The recoil ejection of H2O from the surface of α-quartz SiO2(0001) (9.7 geminal Si–OH per nm²) modified with HCl at 4.2 nm⁻² (COM kick to H2O along the outward normal, E_recoil = 7.016 eV, 1 O-Si bond to slab, group's O at depth 3.30 Å from topmost atom, A_cell = 1.44 nm², T = 0 K, one run) was studied in r2SCAN molecular dynamics (remark: may be off, as the trajectory didn't conserve energy well), where its local moment μ(H2O) (within atomic spheres, t = 6.47 fs) equals 0.00 μB, its local moment μ(H2O) (within atomic spheres, t = 14.95 fs) equals 0.00 μB, its local moment μ(H2O) (within atomic spheres, t = 33.98 fs) equals 0.00 μB, its local moment μ(H2O) (within atomic spheres, t = 121.77 fs) equals 0.00 μB, its local moment μ(H2O) (within atomic spheres, t = 147.99 fs) equals 0.00 μB and its local moment μ(H2O) (within atomic spheres, t = 173.53 fs) equals 0.00 μB.
Within r2SCAN molecular dynamics, the recoil ejection of H2O from the surface of initially bare amorphous HfO2, then with 7.5 HCl per nm² added (one trajectory at 0 K in a 1.19 nm² cell, H2O (no covalent bonds to the surface, O 0.14 Å under the highest atom) recoiling as a whole along the outward normal with 0.671 eV) (remark: may be off, as the trajectory didn't conserve energy well; a learned potential made the glass) is found to have a local moment μ(H2O) (within atomic spheres, t = 20.8 fs) of 0.00 μB, a local moment μ(H2O) (within atomic spheres, t = 43.3 fs) of 0.00 μB, a local moment μ(H2O) (within atomic spheres, t = 71.8 fs) of 0.00 μB and a local moment μ(H2O) (within atomic spheres, t = 104.8 fs) of 0.00 μB.